Calculated properties

Q: What does DD-PBE0 on HSE06 geometries give for N_C–F_C in 4H-silicon carbide (4H polytype, charge +1, spin 1/2, on the hexagonal site of C and the quasi-cubic site of C, about C1 symmetry) (remark: this charge is never the stable one)?
A: The summed spin population Σρ(C) is 0.26 electrons, the summed spin population Σρ(F) is 0.05 electrons, the summed spin population Σρ(N) is 0.00 electrons and the summed spin population Σρ(Si) is 0.69 electrons.

Task: estimate the PBEsol on HSE06 geometries result for H_i–N_C in diamond (carbon) (spin-1/2 defect with charge +1 in a roughly C_3v configuration).
Answer: summed spin population Σρ(C) 0.68 electrons, summed spin population Σρ(H) 0.13 electrons and summed spin population Σρ(N) 0.20 electrons

Task: estimate the DD-PBE0 on HSE06 geometries result for Va_N–C_N in β-silicon nitride (P63/m) (+1 charge state, spin-1/2, at N sites with 3 and 3 Si neighbors at average distances of 1.74 and 1.74 Å respectively, near-C1 symmetry) (remark: this charge is never the stable one).
Answer: summed spin population Σρ(C) 0.78 electrons, summed spin population Σρ(N) 0.17 electrons and summed spin population Σρ(Si) 0.05 electrons

Q: What does DD-PBE0 on HSE06 geometries give for Va_O–C_Si in quartz (silica) (P3221) (q = +1, S = 1/2, approximately C1 symmetry) (remark: this charge is never the stable one)?
A: The summed spin population Σρ(C) is 0.02 electrons, the summed spin population Σρ(O) is 0.26 electrons and the summed spin population Σρ(Si) is 0.72 electrons.